Calculated properties

Measurements on PdTe2 (P-3m1) find a melting point of 740 °C (CdI2 type). r²SCAN predicts that merenskyite (PdTe2) has an average DOS within approximately ±0.2 eV of the Fermi level of 0.460 states/eV per atom, a ⟨vF⟩ of 6.545 10⁵ m/s and a melting temperature of 890.6 K.
GGA-PBEsol gives Fe3Co3Si2 in R3m, #160 (-4.5% equibiaxial strain in (0001), other strain components zero) (remark: doubtful) an average DOS within approximately ±0.2 eV of the Fermi level of 0.605 states/eV per atom and a spin polarization near the Fermi level of -26.25 %.
MS2 gives SnZnS2 in P4mm an average DOS within approximately ±0.2 eV of the Fermi level of 0.141 states/eV per atom.
LAK gives rutile WO2 in P4_2/mnm, #136 (at the lattice parameters of IrO2) an average DOS within approximately ±0.2 eV of the Fermi level of 0.931 states/eV per atom.
GGA-PBE predicts that SrPdZnGe2 in I-4m2 (+3% uniaxial strain along [100]) (remark: doubtful) has an average DOS within approximately ±0.2 eV of the Fermi level of 0.348 states/eV per atom and a total energy per atom referenced to zero strain of 5.238 meV per atom.
AM05 gives CuCo2AlO4 in C2/m, #12 (ε_biax = +1.5% in the (001) plane) an average DOS within approximately ±0.2 eV of the Fermi level of 0.330 states/eV per atom.
LDA gives Mn2FeCo in Pmm2, #25 (uniaxially strained by +2% along [001]) (remark: doubtful) an average DOS within approximately ±0.2 eV of the Fermi level of 1.173 states/eV per atom and a ⟨vF⟩ of 2.705 10⁵ m/s.
LDA predicts that TiTaGe2Si2 in F222, #22 (ε_biax = +1.6% in the (001) plane) has an average DOS within approximately ±0.2 eV of the Fermi level of 0.298 states/eV per atom, a total energy per atom referenced to zero strain of 7.225 meV per atom and a ⟨σ∥⟩ (tension positive) of 4.709 GPa.
GGA-PBE gives B2 NiSi in Pm-3m, #221 an average DOS within approximately ±0.2 eV of the Fermi level of 0.325 states/eV per atom, a ⟨vF⟩ of 6.823 10⁵ m/s and a relative energy E_rel (reference: P213 structure) of 122.1 meV per atom.
rev-vdW-DF2 predicts that SnSeTe in P3m1, #156 (at the lattice parameters of PtSeTe) has an average DOS within approximately ±0.2 eV of the Fermi level of 0.398 states/eV per atom.
GGA-PBE gives a 2D form of TaMoS4 (uniaxially strained in-plane by -0.5%, normal to a shortest lattice vector) an average DOS within approximately ±0.2 eV of the Fermi level of 0.446 states/eV per atom, a total energy per atom referenced to zero strain of 0.322 meV per atom and a uniaxial stress (tension positive) of -0.611 N/m.
LDA predicts that IrAl in Pm-3m, #221 (at the lattice parameters of NiAl) (remark: doubtful) has an average DOS within approximately ±0.2 eV of the Fermi level of 0.167 states/eV per atom and a ⟨vF⟩ of 5.957 10⁵ m/s.
rev-vdW-DF2 predicts that cubic BaMoO3 (ε_biax = +2% in the (110) plane) (remark: doubtful: the k-mesh, or the interpolation on it, may be too coarse) has an average DOS within approximately ±0.2 eV of the Fermi level of 0.413 states/eV per atom.
PBE+D3(BJ) predicts that ScNbSe4 in P-6m2, #187 has an average DOS within approximately ±0.2 eV of the Fermi level of 1.023 states/eV per atom.
GGA-PBE gives Mn2SeTe in P-6m2 (+0.8% biaxial strain in the (0001) plane) (remark: doubtful) an average DOS within approximately ±0.2 eV of the Fermi level of 0.079 states/eV per atom.
WC gives NbOsCo3Cu3 in P-4m2, #115 an average DOS within approximately ±0.2 eV of the Fermi level of 1.112 states/eV per atom, a spin polarization near the Fermi level of -15.03 % and a maximum local spin moment of 0.856 Bohr magnetons.